DFT results

When [Pb(CH2N5)(OH)(H2O)3](aq) (roughly square pyramidal, singlet, ligand bound by 1 ring N; ligand, in any protonation state: 5-aminotetrazolate) is calculated with ωB97M-V/SMD//B3LYP-D4 with no outer waters, the Wiberg index of the bond between lead and the ligand's endocyclic nitrogen is 0.32, the WBI(Pb–OH) is 0.58, the smallest Wiberg bond order among the Pb–OH2 bonds is 0.13 and the greatest Pb–O_w Wiberg index among the water ligands is 0.20.